First-principles data

Calculations on Nb2BiS6 in No. 12 (-1.5% equibiaxial strain in (001)) with HSE12s yield an electronic density of states near the Fermi level (within about 0.2 eV) of 0.107 states/eV per atom.

Calculations on ZnO2 in Pa-3 (+2% uniaxial strain along [110]) with DFT (r2SCAN) yield a mean atomic volume of 10 Å^3/atom.